[HSE06 on r2SCAN+rVV10 geometries] (111)-oriented BaTiO3/CaTiO3 perovskite superlattice, 1 and 1 cation planes in turn, stress-free, space group R3 (remark: not checked against measurements): calculated band gap = 4.13 eV
[DFT (r2SCAN)] hexagonal La2O3 (No. 164), Sb dopant on a La site, overall spin moment 1 μB when the defect charge is -1, 0 μB when it is -2, metastable arrangement when it is -2 (remark: one charge is never the lowest (negative U); such energies were too low in their lab check): E_opt (vertical), electron photoionization to the conduction band from charge -2 = 2.26 eV
[ωB97M-V//ωB97X-D3(BJ)] gas-phase ligand exchange TaH3Cp2 + Zn(C2H5)2 → TaH2(C2H5)Cp2 + ZnH(C2H5) (remark: not checked against measurements; part of the path wasn't followed, so the barrier may be higher): enthalpy change from the separated reactants to the singlet activated complex at 298 K = 86.5 kJ mol⁻¹
[RPBE on r2SCAN geometries] Al1 Os1 (No. 221), K dopant on an Os site (remark: not checked against measurements): solution energy of K relative to bulk K and bulk Os = 5.46 eV